Computed values

amorphous InGaZnO4, Zn atom (bonded to 5 O; 3.93 Å from the defect) at an O vacancy holding two H (charge +2; as one H on metal and a hydroxyl; the missing O was bonded to 1 In and 2 Ga; nearest metals Ga at 1.9 Å, Ga at 2.1 Å, In at 2.3 Å, Zn at 2.9 Å and Zn at 3.1 Å) by r²SCAN (remark: such values missed their lab check; a learned potential made the glass; includes a lasting rearrangement of the glass) -> nuclear quadrupole coupling constant C_Q of ⁶⁷Zn 18.7 MHz, asymmetry parameter of the nuclear quadrupole interaction 0.53
α-cristobalite SiO2(101) surface with 4.9 single silanol groups per nm², adsorbed product of the step O-SiMe3* + SiCl4 → O-SiCl3* + SiMe3Cl (earlier: SiMe3(NMe2) binds at O-H and loses NMe2 as HNMe2), adsorbate coverage of 0.61 per nm² by r2SCAN on r2SCAN+rVV10 geometries (remark: the product may have lower forms) -> change in vacuum level on adsorption (after minus before) -0.10 eV